With optB88-vdW on rev-vdW-DF2 geometries, we obtain for an ordered monolayer of the alcohol C12H26O (R-OH → RO* + ½ H2, R = dodecyl) on bare Ir(111) substrate (1-molecule cell, 5.24 molecules/nm²) (remark: not checked against measurements; noisy by about 0.05 eV) a work function of the uncoated surface of 5.77 eV.

With r2SCAN+rVV10 on rev-vdW-DF2 geometries, we obtain for an ordered monolayer of C6H6O (R-OH → RO* + ½ H2, R = phenyl) on bare Al(111) substrate (2-molecule cell, 4.15 molecules/nm²) (remark: not checked against measurements) a work function of the uncoated surface of 4.15 eV.